Calculated properties

compound & symmetry & case & method & result \\
\hline
ruthenium niobium oxide RuNbO$_{4}$ & Cmmm & +2.25% [100]/[010] shear strain & GGA-PBE & net spin moment 0.2 μB/atom \\
ruthenium cobalt nickel silicide RuCo$_{2}$NiSi$_{8}$ & Cmmm & (001) in-plane biaxial strain of -2% & GGA-PBEsol & longest center-to-vertex distance in the Co coordination polyhedron 2.311 angstrom; strain perpendicular to the (001) plane 2.080 % \\
PbSi3C2Ge2 & P3m1 & - & GFN1-xTB (tight binding) & volume per atom 17 Å^3/atom \\
TaRuCN & R3m & - & SevenNet-l3i5 (machine-learned potential) & second-order elastic constant C$_{11}$ 242.2 GPa; second-order elastic constant C$_{12}$ 176.7 GPa; second-order elastic constant C$_{13}$ 79.99 GPa; second-order elastic constant C$_{33}$ 108.1 GPa; second-order elastic constant C$_{44}$ -53.45 GPa \\